According to r2SCAN, at 300 K with vibrations, Al8 Mo1 Os3 Pa2 (Cmcm) has a V(300 K) from r2SCAN with phonon contributions of 16.94 Å^3/atom.
At the HSE06 hybrid DFT level, Al1 Hg2 P1 Se2 (Imm2) shows a theoretical VBM–CBM gap of 1.1 eV.
At the r2SCAN+rVV10 level, Ac4 As3 Br1 (Pm-3m) shows a magnetic moment of 0.0 μ_B/atom.
At the r2SCAN+rVV10 level, IrSbS (Pca21) shows a D_calc of 10.36 g cm⁻³, a formation energy with respect to competing phases of -117 meV per atom and a cohesive energy of the solid of 5.09 eV per atom. In the lab, IrSbS (tolovkite, P213) shows a density of 10.5 g/cm³ (calculated from X-ray cell).